According to HSE06 on r2SCAN geometries, an In atom (neighbours O at 2.05, 2.06, 2.06 and 2.11 Å; nearest metal Zn at 3.15 Å; 3.94 Å from the defect) at an O vacancy with one H 2.5 Å away (charge 0; as H on metal; the missing O was bonded to 1 In, 1 Ga and 1 Zn; the metals nearest to the vacant site are In at 2.0 Å, Zn at 2.2 Å, In at 2.6 Å, Ga at 3.1 Å and Zn at 3.1 Å) in low-density non-crystalline InGaZnO4 (mass density 5.24 g/cm³) (remark: not checked against measurements; a learned potential made the glass; this method's Ga and In couplings were 30 to 70% too small in two measured radicals; the isotropic part lacks core polarization; this form is never the stable one in HSE06) has a Fermi contact term for ¹¹⁵In of 36.2 MHz, a smallest-magnitude principal value of the ¹¹⁵In hyperfine tensor of 35.4 MHz, a middle eigenvalue of the In-115 hyperfine matrix (ordered by magnitude) of 36.1 MHz and a ¹¹⁵In A-tensor principal value (largest by absolute value) of 37.1 MHz.